DFT results

formula, symmetry, case, method, remark, result
MnSc2GeTe5, "P3m1, #156", "neutral Mn monovacancy, cell size N_atoms = 36", LDA, "doubtful: the moment doesn't fit the electron count, so bands are partly filled on this k-mesh", M_tot per cell 13.64 μB; maximum local spin moment 4.321 μB
LiPt3CdZn3, P-4m2, "Ag substituting for Li, 1 in 4", GGA-PBEsol, -, substitution energy 1.2 eV
GaAlPAs, Pmm2, "In substituting for Ga, 1 in 8", r²SCAN, -, lattice parameter a 3.957 Å; unit-cell parameter b 3.954 Å; lattice constant c 5.587 Å; average nearest-neighbor distance at the 4-coordinate dopant site 2.563 Å; change in cell volume per atom 1.427 %
CaSrPCl, "P4/mmm, #123", -, GGA-PBEsol, -, atomic volume 26 Å3/atom
AgK2SbCl6, "Fm-3m, #225", -, r²SCAN, -, CBM effective mass 0.36 m0
InCdYO4, "R3m, #160", -, LDA, -, lattice parameter a 3.567 Å; lattice constant c 27.68 Å
alpha-elemental iron, -, "(111) face, 7.2 Å thick layer", GGA-PBEsol, doubtful, "near-Fermi-level density of states (DOS, window half-width ≈ 0.2 eV) 1.164 states/eV per atom; spin polarisation in the vicinity of the Fermi level -0.63 %"
NbSiC2, "P63mc, #186", "(11-20) face, 6.4 Å thick layer", GGA-PBE, -, CBM depth below vacuum 3.6 eV
Ti8C5, "R-3m, #166", "B-on-C substitution (site 2 of 3), substitution level 1/10", r²SCAN, -, substitution energy 1.3 eV
InAlPSb, P3m1, -, PET-OMat-S (machine-learned potential), without LO-TO splitting, top zone-centre optical mode 325 cm^-1
Mo4Se3Te5, "Cm, #8", "neutral Se monovacancy (site 2 of 3), 24-atom host supercell, chemical potentials taken from the elemental phases", PET-OMAD-S (machine-learned potential), doubtful: it includes the strain energy of another functional's geometry, formation energy 3.4 eV
BiNaF2Br2, "P4mm, #99", "neutral Br antisite on the Na site, biaxially strained by +2% in the (001) plane, cell of 24 atoms", HSE03, -, calculated widest gap in the density of states around E_F 1.224 eV; calculated highest occupied to lowest unoccupied eigenvalue gap 1.224 eV; M_tot per cell 2 μB; maximum local spin moment 0.879 μB
Al2SeS, "P63mc, #186", "ultrathin sheet, 3L", PBEsol+D3(BJ), doubtful, CBM depth below vacuum 4.4 eV
CaGeSi, "Cm, #8", "As-on-Si substitution, substitution level 1/12", PET-MAD-S 1.6 (machine-learned potential), -, substitution energy -0.6 eV
PdPtSe2S2, "P21/c, #14", "neutral Se antisite on the Pd site, cell size N_atoms = 24", GGA-PBEsol, -, calculated highest occupied to lowest unoccupied eigenvalue gap 0.169 eV
Al2CS, R3m, "N substituting for C, under -3.6% of biaxial strain in the (0001) plane (on the ordered crystal's own axes), 1 in 7", GGA-PBE, -, substitution energy -1.9 eV